Calculated properties

Formula & Case & Theory & Remark & Result \\
\hline
gaseous benzotriazole⁺ & doublet, cation of: benzotriazole & ωB97X-D3(BJ) & - & least positive CH fragment charge (Hirshfeld) 0.10 e; most positive Hirshfeld charge on a single CH group 0.19 e; Hirshfeld charge of the least positive C atom among those carrying no H 0.05 e; maximum partial charge (Hirshfeld) on one C with no bonded H neighbors 0.11 e; Hirshfeld partial charge on the NH unit 0.25 e; Hirshfeld charge of the least positive N atom among those carrying no H -0.04 e \\
gaseous pyrazole⁺ & doublet, cation of: pyrazole & ωB97X-D3(BJ) & - & least positive CH fragment charge (Hirshfeld) 0.20 e; most positive Hirshfeld charge on a single CH group 0.30 e; net Hirshfeld charge on the nitrogen atom carrying no hydrogen atoms -0.03 e; Hirshfeld partial charge on the NH unit 0.29 e; Hirshfeld spin population per CH group (minimum value) -0.03; maximum Hirshfeld spin population on a single CH group 0.49 \\
gaseous pyridazine & - & ωB97X-D3(BJ) & - & least positive CH fragment charge (Hirshfeld) 0.03 e; most positive Hirshfeld charge on a single CH group 0.09 e; per-atom N Hirshfeld charge -0.12 e \\
gaseous tBu-dad⁺ & doublet, cation of: 1,4-di-tert-butyl-1,4-diazabutadiene & ωB97X-D3(BJ) & the ion is at best metastable & least positive CH fragment charge (Hirshfeld) 0.14 e; most positive Hirshfeld charge on a single CH group 0.27 e; Hirshfeld spin population per CH$_3$ group (minimum value) 0.00; maximum Hirshfeld spin population on a single CH$_3$ group 0.06; lowest Hirshfeld spin population on one C atom that bears no H 0.00; highest Hirshfeld spin population on one C atom that bears no H 0.05 \\
gaseous pyrrole & - & ωB97X-D3(BJ) & - & least positive CH fragment charge (Hirshfeld) -0.06 e; most positive Hirshfeld charge on a single CH group 0.02 e; Hirshfeld partial charge on the NH unit 0.07 e \\